Simulation summary

Formula  Space group  Method  Remark  Result
Sr6Sn2NS  Fm-3m  r²SCAN+rVV10  -  single-crystal elastic constant C11 84.8 GPa; single-crystal elastic constant C12 20.5 GPa; single-crystal elastic constant C44 24.5 GPa
Ba4Ta2O9  P-3c1  DFT (r2SCAN)  -  single-crystal elastic constant C11 166 GPa; single-crystal elastic constant C12 109 GPa; single-crystal elastic constant C13 36.6 GPa; single-crystal elastic constant C33 107 GPa; single-crystal elastic constant C44 19.6 GPa; single-crystal elastic constant C14 8.8 GPa
Ba(ClO3)2  Fdd2  DFT (r2SCAN)  -  single-crystal elastic constant C44 21.1 GPa; single-crystal elastic constant C55 13.8 GPa; single-crystal elastic constant C66 10.4 GPa
Ba2GeTe5  Cm  r²SCAN+rVV10  -  single-crystal elastic constant C11 39.5 GPa; single-crystal elastic constant C12 17.7 GPa; single-crystal elastic constant C13 13.0 GPa; single-crystal elastic constant C22 64.9 GPa; single-crystal elastic constant C23 11.8 GPa; single-crystal elastic constant C33 50.0 GPa
ZrTi2  Cmcm  DFT (r2SCAN)  elastically unstable  single-crystal elastic constant C11 169 GPa; single-crystal elastic constant C12 80.0 GPa; single-crystal elastic constant C13 69.1 GPa; single-crystal elastic constant C22 164 GPa; single-crystal elastic constant C23 79.4 GPa; single-crystal elastic constant C33 173 GPa
Hf4CoZn3  P4/mmm  DFT (r2SCAN)  -  single-crystal elastic constant C11 173 GPa; single-crystal elastic constant C12 109 GPa; single-crystal elastic constant C13 111 GPa; single-crystal elastic constant C33 160 GPa; single-crystal elastic constant C44 82.3 GPa; single-crystal elastic constant C66 79.8 GPa
Cu2BeSiSe4  I-42m  DFT (r2SCAN)  -  single-crystal elastic constant C11 106 GPa; single-crystal elastic constant C12 60.1 GPa; single-crystal elastic constant C13 59.7 GPa; single-crystal elastic constant C33 112 GPa; single-crystal elastic constant C44 47.8 GPa; single-crystal elastic constant C66 48.9 GPa
BaV3O8  P-1  r²SCAN+U  -  single-crystal elastic constant C24 18.6 GPa; single-crystal elastic constant C25 4.0 GPa; single-crystal elastic constant C26 -5.4 GPa; single-crystal elastic constant C34 -4.7 GPa; single-crystal elastic constant C35 -2.0 GPa; single-crystal elastic constant C36 -1.3 GPa